Simulation summary

Al7 As3 P4 in R3m, neutral vacant P site (Va_P) (site 2 of 4), supercell of 42 atoms | PBE+D3(BJ) (remark: doubtful) | net spin moment of the cell: 0.333 μB | largest spin moment on one atom: 0.077 μB
ordered ZnS0.5Se0.5 in P3m1, neutral vacant Zn site (Va_Zn) (site 2 of 6), supercell of 36 atoms | GGA-PBE (remark: doubtful) | net spin moment of the cell: 0.487 μB | largest spin moment on one atom: 0.049 μB